First-principles data

formula	symmetry	system	method	remark	energy relative to the R3̄m ordering [meV atom⁻¹]
CdSe₄Sn₃	R3̄m	R3m-ordered, unlike-pair fraction 25%	SOGGA	doubtful: it includes the strain energy of another functional's geometry	0.229
LaLuP2	R-3m	P2/m order with 50% unlike pairs	TM	doubtful: it includes the strain energy of another functional's geometry	-0.020
InSbTe₂	P4/mmm	-	DFT-r2SCAN	-	1.047
InLa₂Te	Imma	-	SG4	doubtful: it includes the strain energy of another functional's geometry	10.25
GeSe₂Sn	Imma	-	optB88-vdW	doubtful: it includes the strain energy of another functional's geometry	10.62
BiCa₂I	P4/mmm	P2/m-ordered, unlike-pair fraction 67%	RPA@r²SCAN	-	51.66
LaS₂Tl	R3̄m	P2/m-ordered, unlike-pair fraction 50%	DFT-PBEsol	-	0.000
PdAu	Imma	-	EAM (force field)	-	-5.213
AsLa₂P	P4/mmm	-	PET-OMat-S (machine-learned potential)	-	5.658
BrINa₂	R3̄m	P2/m-ordered, unlike-pair fraction 50%	LAK	doubtful: it includes the strain energy of another functional's geometry	0.003
AgAlLa₄Zn₂	C2/m	C2/m ordering	DFT-HSE06	doubtful: it includes the strain energy of another functional's geometry	-2.097
Hf3ZrC2	Pm	-	vdW-DF	doubtful: it includes the strain energy of another functional's geometry	0.245
BiISr₂	Imma	-	DFT-HSE06	doubtful: it includes the strain energy of another functional's geometry	37.20